With r²SCAN, we obtain for Cs1 K1 S2 Te1 (space group Cmc2<sub>1</sub>) a high-frequency dielectric constant ε<sub>∞</sub> of 5.05. Calculations on lead tungsten oxide (space group I4<sub>1</sub>/a) (temperature: 300) with Boltzmann equation in PET-MAD, on a structure that the potential relaxed and DFT didn't yield a mean LTC at 300 K (phonon Boltzmann equation, machine-learned force field) of 1.38 W m-1 K-1, a BTE-calculated κ<sub>latt</sub> in the direction of easiest heat flow at 300 K (ML interatomic potential) of 1.42 W m-1 K-1, a min. principal κ<sub>L</sub> (300 K, BTE, MLIP) of 1.28 W m-1 K-1, a ratio of maximum to minimum directional lattice thermal conductivity at 300 K from the Boltzmann transport equation with a machine learning interatomic potential of 1.12, an average isotopically pure lattice thermal conductivity at 300 K (BTE, machine-learning potential) of 1.38 W m-1 K-1 and a phonon ⟨Γ/ω⟩ at 300 K (MLIP, BTE) of 5.2 %. With HSE06, we obtain for Mg1 O3 Zn2 (space group P-3m1) a cell volume per atom of 9.6 Å³ per atom. With PBEsol, harmonic, we obtain for RbGeCl3 (space group R3m) (element: Rb) a lowest optical phonon frequency at Γ (PBEsol, negative if imaginary) of 25 cm⁻¹, a highest Γ-point phonon frequency without LO-TO splitting (PBEsol) of 151 cm⁻¹, a lowest phonon frequency at cell-doubling q-points (PBEsol, negative if imaginary) of -36 cm⁻¹, a PBEsol minimum phonon frequency ω<sub>min</sub> (negative if imaginary, otherwise set to 0) of -36 cm⁻¹ and a PBEsol highest phonon frequency ω<sub>max</sub> of 278 cm⁻¹. With r²SCAN, we obtain for C4 Si2 Zn1 (space group R-3m) a net spin moment of 0.00 μ_B/atom. Calculations on KSr3PaO6 (space group R-3c) (element: Sr) with r2SCAN, harmonic yield a one-dimensional root-mean-square displacement of strontium at 298 K from r2SCAN of 0.093 angstrom. Calculations on Ca3 In2 N3 Sr2 (space group Cmmm) (wavelength: 1064, thickness: 10) with r2SCAN+rVV10 yield a CIE 1976 colour parameter b* of -1, a C* value in CIELAB colour space of 1, a solar absorptivity of a planar surface of 57 %, a T<sub>vis</sub> (daylight, 10 nm thick film) of 51 %, a width of the photon-energy interval showing hyperbolic behaviour of 0.20 eV and a reflectivity difference ΔR between polarisations at λ = 1064 nm of 43 points. Calculations on H1 Li1 Nb2 O4 (space group R-3m) with r²SCAN yield an effective hole mass m<sub>h</sub>* along the direction of largest mass of 1.65 m_0, a splitting between the top two valence bands at the VBM of 0.94 eV, a smallest splitting between the lowest and next conduction bands near the conduction band minimum of 0.00 eV and a smallest separation ΔE<sub>min</sub> to the next band for near-edge hole states of 0.61 eV. With r2SCAN, of the electrons alone, at long wavelengths, we obtain for Pr2O2Se (space group Amm2) a refraction index of 2.258 and a double refraction of 0.161. With r²SCAN, we obtain for F2 Na1 O2 V1 (space group P2<sub>1</sub>) a density of 3.15 g/cm³, an E<sub>hull</sub> (compound itself excluded from the hull) of -27 meV atom⁻¹ and a cohesive energy of the solid of 5.02 eV per atom. Calculations on sodium metaphosphate (space group P2<sub>1</sub>) with r²SCAN yield a high-frequency dielectric constant ε<sub>∞</sub> of 2.31. Calculations on NbRuB3 (space group Cmcm) with r²SCAN yield a net spin moment of 0.00 μ_B/atom.